Simulation summary

We ran PBEsol ΔSCF on HSE06 geometries on an O atom (bonded to 1 Si at 1.65 Å and 2 Hf at 2.11 to 2.27 Å; 2.4 Å from the defect's centre; 0.1 Å into the amorphous SiO2 from the interface) at an O vacancy (charge 0; 0.5 Å into the monoclinic HfO2 from the interface) in a stack of layer of (001)-oriented m-HfO<sub>2</sub> with an amorphous SiO<sub>2</sub> underlayer (remark: atoms' shifts narrowly missed their lab check; one small model of the interface; includes this model's interface dipole) and found that its O 1s BE shift vs. the mean BE inside defect-free m-HfO<sub>2</sub> is 0.88 eV, its initial-state term of ΔE<sub>B</sub>(O 1s) relative to the mean E<sub>B</sub> inside defect-free monoclinic HfO<sub>2</sub> is 0.29 eV and its final-state component of the O 1s CLS vs. the mean line in the interior of pristine m-HfO<sub>2</sub> is 0.59 eV.

When an O atom (bonded to 1 H at 0.99 Å, 1 Ga at 1.89 Å, 1 In at 2.15 Å and 1 Zn at 2.27 Å; bonded to the added H; 1.4 Å into the amorphous InGaZnO4 from the interface) at an O vacancy with added 2 H (charge +2; 1.0 Å into the amorphous SiO2 from the interface) in a stack of amorphous SiO<sub>2</sub> on an amorphous InGaZnO<sub>4</sub> substrate is calculated with r2SCAN ΔSCF on HSE06 geometries (remark: atoms' shifts narrowly missed their lab check; one small model of the interface; includes a wider rearrangement of the stack), the ΔE<sub>B</sub>(O 1s) relative to the same atom in the defect-free system is 2.04 eV.

We ran HSE06 ΔSCF on r2SCAN geometries on an O atom (of a hydroxyl; neighbours Zn at 2.12 Å (which has 4 O), Zn at 2.13 Å (4 O), In at 2.21 Å (6 O); H at 0.996 Å; 1.0 Å from the defect) at interstitial H (charge +1; as a hydroxyl; nearest metals Zn at 2.5 Å, In at 2.6 Å, Zn at 2.6 Å, In at 2.8 Å and In at 3.0 Å) in low-density amorphous InGaZnO<sub>4</sub> (4.75 g/cm³) (remark: a learned potential made the glass; without the cell's charged background, about 0.2 eV higher per unit of positive charge) and found that its ΔBE(O 1s) relative to the O mean in the defect-free film is 1.95 eV.

When an O atom (in Cl3GeH2HfO3; bonded to H and Ge; accepting an H bond from O, donating an H bond to O; one of 2 alike) of the adsorbed product of the step Ge-O-H* + HfCl4 → Ge-O-HfCl3* + HCl (earlier: GeCl4 binds at O-H and loses Cl as HCl, then H2O replaces the grafted group's Cl with OH, releasing HCl (three times)) on α-cristobalite SiO<sub>2</sub>(101) surface with 4.9 single silanol groups per nm² (coverage 0.61 per nm²) is calculated with HSE06 ΔSCF on r2SCAN+rVV10 geometries (remark: not checked against measurements; the product may have lower forms), the O 1s BE shift from O with 2 bonded H neighbors in H<sub>2</sub>O vapor is -2.02 eV.

We ran r2SCAN ΔSCF on an O atom (neighbours Ga at 1.89 Å (which has 5 O), Zn at 1.94 Å (4 O), Zn at 1.94 Å (4 O); 3.45 Å from the defect) at interstitial H (charge -1; as H on metal; nearest metals Zn at 1.6 Å, In at 2.1 Å, Zn at 2.5 Å, Ga at 2.5 Å and Zn at 3.2 Å) in a-InGaZnO (In:Ga:Zn = 2:1:2) (remark: not checked against measurements; a learned potential made the glass; usually not the lowest form at this charge; includes a lasting rearrangement of the glass; without the cell's charged background, about 0.2 eV higher per unit of positive charge) and found that its ΔBE(O 1s) relative to the O mean in the defect-free film is -0.18 eV.

When an O atom (bonded to 2 Hf at 2.09 to 2.31 Å, 1 Ti at 2.19 Å and 1 La at 2.34 Å; bonded to the added La; 2.1 Å into the amorphous HfO2 from the electrode's outer plane) at La on Hf's site (2.9 Å into the amorphous HfO2 from the electrode's outer plane) in a stack of a-HfO<sub>2</sub>/a-SiO<sub>2</sub> capacitor with TiN(001) top and bottom electrodes and an extra 1.7 O atoms per nm² is calculated with r2SCAN ΔSCF (remark: atoms' shifts narrowly missed their lab check; one small model of the interface; includes a wider rearrangement of the stack), the ΔE<sub>B</sub>(O 1s) relative to the same atom in the defect-free system is -0.45 eV.

When an O atom (neighbours Ga at 1.82 Å (which has 4 O), Zn at 2.07 Å (5 O), In at 2.10 Å (6 O); 2.65 Å from the defect) at interstitial H (charge -1; as H on metal; nearest metals In at 1.7 Å, In at 2.1 Å, In at 3.1 Å, Ga at 3.2 Å and Ga at 3.4 Å) in a-InGaZnO (In:Ga:Zn = 4:1:1) is calculated with r2SCAN ΔSCF (remark: not checked against measurements; a learned potential made the glass; usually not the lowest form at this charge; without the cell's charged background, about 0.2 eV higher per unit of positive charge), the ΔBE(O 1s) relative to the O mean in the defect-free film is -0.19 eV.

When an O atom (neighbours Zn at 1.91 Å (which has 4 O), Zn at 1.94 Å (4 O), Zn at 1.97 Å (4 O), Zn at 2.01 Å (4 O)) in amorphous oxide of In and Zn in the atomic ratio 1:2 (defect-free, quenched sample 2) is calculated with r2SCAN ΔSCF (remark: not checked against measurements; a learned potential made the glass), the ΔBE(O 1s) relative to the O mean in the defect-free film is 0.28 eV.

When an O atom (in C2H3O2; bonded to C, and to Hf of the surface) of reacted acetic acid (split into C2H3O2 (on Hf) and H (on O)) on hydroxylated m-HfO<sub>2</sub>(-111) termination (per nm²: 2.3 terminal OH, 2.3 μ-OH, 2.3 H<sub>2</sub>O) (coverage 0.76 per nm²) is calculated with HSE06 ΔSCF on r2SCAN+rVV10 geometries (remark: not checked against measurements; other products may be lower), the O 1s BE shift (reference: O attached to C in AcOH vapor) is -1.61 eV.

We ran PBEsol ΔSCF on HSE06 geometries on an O atom (bonded to 2 Si at 1.62 Å with an angle of 130°; 2.8 Å from the defect's centre; 2.4 Å into the amorphous SiO2 from the interface) at an O vacancy (charge 0; 3.8 Å into the amorphous SiO2 from the interface) in a stack of (111)Si/SiO<sub>2</sub> structure (remark: atoms' shifts narrowly missed their lab check; one small model of the interface) and found that its ΔE<sub>B</sub>(O 1s) referenced to the average line position inside the a-SiO<sub>2</sub> layer without the defect is -0.27 eV, its initial-state component of the O 1s binding-energy shift, referenced to the average peak position inside the pristine a-SiO<sub>2</sub> is 0.17 eV and its final-state relaxation component of the oxygen 1s photoemission shift from the average line inside the amorphous SiO<sub>2</sub> before the defect is introduced is -0.44 eV.

We ran PBEsol ΔSCF on r2SCAN geometries on an O atom (bonded to 1 Si at 1.64 Å and 2 Mo at 2.15 to 2.16 Å; 1.6 Å into the amorphous SiO2 from the electrode's outer plane) in a stack of amorphous SiO<sub>2</sub> capacitor with Mo(110) electrodes and 1.8 excess O atoms per nm² (remark: atoms' shifts narrowly missed their lab check; one small model of the interface; the stack has a lower, rebuilt form; the shift's zero is unsure by a few tenths of an eV) and found that its ΔBE(O 1s) vs. the mean in amorphous SiO<sub>2</sub> at 3–5.5 Å from the metal is -1.14 eV, its initial-state O 1s CLS relative to the average line 3 to 5.5 Å into the amorphous SiO<sub>2</sub> from the metal is 0.40 eV and its core-hole screening contribution to the O 1s shift with respect to the average line in the amorphous SiO<sub>2</sub> between 3 and 5.5 Å from the metal is -1.54 eV.

When a vacancy–Ga defect pair (V<sub>O</sub>–Ga<sub>Hf</sub>) in ordered Hf<sub>0.5</sub>Zr<sub>0.5</sub>O<sub>2</sub> (space group Pc, monoclinic) (polar orthorhombic phase, Hf and Zr in alternate (001) planes, charge -1, on the O site with 2 Hf at 2.04 to 2.14 Å and 1 Zr at 2.17 Å, atom: O with 1 Ga at 2.14 Å, 2 Zr at 2.17 to 2.22 Å and 1 Hf at 2.23 Å, 2.1 Å from the defect) is calculated with PBEsol ΔSCF on r2SCAN geometries (remark: such values missed their lab check), the O 1s core-level shift relative to the same site in the perfect crystal is -0.50 eV and the ΔE<sub>B</sub>(O 1s) relative to the perfect-crystal O site average is -0.28 eV.